Relaxed structures from a DFT study of the aqueous equilibrium [Ge(H2O)4]²⁺ + C2H4NO2⁻ ⇌ [Ge(C2H5NO2)(OH)(H2O)]⁺ + 2 H2O; ligand, in any protonation state: glycinate

They can include metastable forms and fragments. Learned potentials proposed many of the starting structures.

A dissolved species (2 C, 1 Ge, 8 H, 1 N and 4 O atoms, charge +1, singlet), relaxed in B3LYP-D4 in a continuum of water:
16
pbc="F F F"
Ge -1.701 1.205 -1.405
N 0.554 -2.368 0.353
C 0.748 -1.216 1.269
C 0.079 0.049 0.759
O 0.154 1.073 1.453
O -0.514 -0.053 -0.377
H 0.944 -2.183 -0.582
H 1.02 -3.208 0.724
H 0.333 -1.476 2.252
H 1.826 -1.035 1.379
O -0.316 1.52 -2.582
O -1.058 2.778 -0.105
H -0.442 -2.594 0.229
H -0.656 1.817 -3.442
H -0.433 3.381 -0.547
H -0.54 2.311 0.62

A dissolved species (2 C, 1 Ge, 8 H, 1 N and 4 O atoms, charge +1, singlet), relaxed in B3LYP-D4 in a continuum of water:
16
pbc="F F F"
Ge -0.341 -0.249 1.454
N 1.125 0.311 0.064
C 0.567 0.293 -1.305
C -0.906 -0.108 -1.307
O -1.542 -0.172 -2.349
O -1.428 -0.374 -0.132
H 1.918 -0.332 0.147
H 1.468 1.244 0.311
H 0.651 1.286 -1.767
H 1.114 -0.423 -1.932
O 0.394 -2.375 0.747
O -0.843 2.037 1.239
H 0.707 -2.915 1.493
H -1.746 2.173 0.903
H -0.323 -2.893 0.343
H -0.816 2.5 2.093

A dissolved species (2 C, 1 Ge, 6 H, 1 N and 3 O atoms, charge +1, singlet), relaxed in B3LYP-D4 in a continuum of water:
13
pbc="F F F"
Ge 1.58 -0.799 0.563
N 0.024 0.477 1.172
C -0.609 1.099 -0.009
C 0.284 0.955 -1.235
O 1.295 0.117 -1.097
O 0.058 1.555 -2.272
H -0.657 -0.039 1.74
H 0.434 1.19 1.787
H -0.822 2.162 0.165
H -1.557 0.587 -0.231
O 0.054 -2.165 0.078
H 0.323 -3.101 0.112
H -0.407 -2.038 -0.773

A dissolved species (2 C, 1 Ge, 6 H, 1 N and 3 O atoms, charge +1, singlet), relaxed in B3LYP-D4 in a continuum of water:
13
pbc="F F F"
Ge 0.495 2.658 1.286
N -0.941 -1.69 -0.191
C -0.473 -0.531 -0.989
C -0.058 0.618 -0.107
O 0.396 1.676 -0.638
O -0.163 0.554 1.15
H -0.205 -2.049 0.435
H -1.754 -1.45 0.395
H 0.379 -0.844 -1.607
H -1.285 -0.203 -1.652
O 2.239 2.262 1.578
H -1.224 -2.463 -0.81
H 2.594 1.464 1.15

A dissolved species with 12 outer waters (2 C, 1 Ge, 32 H, 1 N and 16 O atoms, charge +1, singlet), relaxed in B3LYP-D4 in a continuum of water:
52
pbc="F F F"
Ge -3.1 0.22 -0.051
N 0.616 -1.764 1.867
C 0.22 -0.567 2.628
C -0.91 0.208 1.978
O -1.23 1.314 2.451
O -1.469 -0.351 0.967
H 0.985 -1.516 0.921
H 1.369 -2.29 2.375
H -0.109 -0.866 3.635
H 1.087 0.098 2.741
O -2.062 0.091 -1.592
O -2.638 2.214 0.352
H -0.18 -2.416 1.697
H -2.548 0.408 -2.399
H -1.954 2.667 -0.253
H -2.196 2.158 1.238
O -0.849 3.41 -1.107
H -0.353 4.001 -0.48
H -0.24 2.67 -1.345
O -0.982 -2.433 -1.61
H -1.434 -1.556 -1.707
H -1.154 -2.918 -2.43
O 0.395 4.944 0.745
H 0.536 4.36 1.532
H 1.279 5.255 0.497
O 0.424 1.084 -1.761
H 0.662 1.111 -2.7
H -0.493 0.688 -1.734
O -1.45 -3.522 0.908
H -1.334 -3.213 -0.022
H -1.216 -4.462 0.891
O 2.716 -3.134 3.14
H 3.202 -3.572 2.394
H 2.431 -3.858 3.717
O -3.341 1.197 -3.722
H -3.086 2.145 -3.586
H -2.978 0.957 -4.588
O 1.423 -1.321 -0.812
H 1.223 -0.404 -1.111
H 0.672 -1.846 -1.174
O 3.936 -2.331 -0.956
H 4.1 -2.671 -1.848
H 3.018 -1.958 -0.981
O -2.66 3.787 -3.136
H -2.264 4.289 -3.864
H -1.962 3.746 -2.44
O 4.056 -4.213 1.016
H 4.006 -3.565 0.266
H 3.628 -5.016 0.683
O 0.652 3.302 2.937
H 1.529 2.892 3.005
H 0.03 2.549 2.828

A dissolved species with 12 outer waters (2 C, 1 Ge, 32 H, 1 N and 16 O atoms, charge +1, singlet), relaxed in B3LYP-D4 in a continuum of water:
52
pbc="F F F"
Ge -0.683 0.512 0.479
N 0.803 1.036 -0.885
C 0.259 1.058 -2.252
C -1.036 0.266 -2.328
O -1.552 -0.022 -3.406
O -1.563 -0.069 -1.18
H 1.569 0.358 -0.804
H 1.199 1.952 -0.602
H 0.029 2.092 -2.548
H 0.974 0.644 -2.974
O 0.28 -1.784 0.367
O -1.472 2.489 -0.059
H -0.104 -2.248 1.149
H -2.47 2.476 0.017
H 0.022 -2.307 -0.434
H -1.137 3.147 0.609
O -0.278 4.044 1.773
H -0.185 3.473 2.577
H -0.59 4.908 2.083
O -2.662 -2.55 -3.129
H -3.396 -2.526 -2.495
H -2.436 -1.604 -3.28
O 2.856 -1.018 0.094
H 2.004 -1.46 0.328
H 3.579 -1.639 0.345
O -4.139 2.315 0.043
H -4.302 1.385 -0.255
H -4.488 2.357 0.947
O -4.33 -0.252 -0.932
H -4.553 -0.917 -0.263
H -3.36 -0.334 -1.058
O 0.05 2.287 3.841
H -0.144 1.406 3.48
H 0.982 2.24 4.105
O -0.824 -2.984 2.568
H -0.171 -3.252 3.234
H -1.395 -2.35 3.03
O 2.063 3.32 0.385
H 1.294 3.698 0.862
H 2.387 2.6 0.974
O 4.96 -2.678 0.756
H 4.844 -3.589 0.444
H 5.079 -2.764 1.715
O 2.792 1.087 1.901
H 2.844 0.332 1.263
H 2.005 0.901 2.436
O -0.273 -3.151 -1.919
H -0.18 -4.114 -1.869
H -1.155 -2.987 -2.341
O 2.191 -1.899 -2.616
H 2.49 -1.574 -1.744
H 1.322 -2.312 -2.433

A dissolved species with 12 outer waters (2 C, 1 Ge, 34 H, 1 N and 17 O atoms, charge +1, singlet), relaxed in B3LYP-D4 in a continuum of water:
55
pbc="F F F"
Ge -1.459 2.186 0.517
N 0.754 -1.733 1.539
C 1.226 -0.627 2.399
C 0.384 0.633 2.253
O 0.489 1.528 3.098
O -0.344 0.665 1.192
H 0.347 -1.369 0.663
H 1.548 -2.344 1.26
H 1.24 -0.954 3.446
H 2.251 -0.359 2.106
O -1.381 1.406 -1.181
O 0.246 3.216 0.144
H -0.006 -2.291 2.007
H -2.298 1.326 -1.547
H 1.084 2.639 -0.013
H 0.451 3.748 0.968
O -2.705 -2.117 0.327
H -3.316 -1.355 0.422
H -1.949 -1.779 -0.202
O 0.216 2.245 -3.221
H -0.37 2.274 -3.991
H -0.359 1.943 -2.47
O -1.487 -2.938 2.638
H -1.484 -3.921 2.656
H -2.02 -2.684 1.845
O -4.505 0.041 0.536
H -4.254 0.705 1.199
H -5.406 -0.226 0.778
O -3.991 1.09 -1.987
H -4.11 0.391 -2.647
H -4.276 0.689 -1.134
O 2.554 0.927 -3.553
H 2.679 0.658 -4.476
H 1.666 1.373 -3.511
O 2.196 -0.644 -1.309
H 1.232 -0.843 -1.345
H 2.407 -0.243 -2.183
O 0.733 4.229 2.553
H 0.579 3.316 2.889
H 0.011 4.763 2.918
O 3.138 -2.684 0.279
H 3.143 -3.528 -0.195
H 2.92 -2.006 -0.404
O -0.534 -1.137 -1.223
H -0.847 -0.19 -1.243
H -0.746 -1.502 -2.095
O 2.4 1.839 -0.102
H 3.016 2.249 -0.755
H 2.272 0.92 -0.44
O 4.073 2.724 -2.127
H 3.898 3.622 -2.446
H 3.611 2.13 -2.765
O -1.371 -5.73 2.755
H -2.078 -6.12 3.293
H -1.468 -6.15 1.886
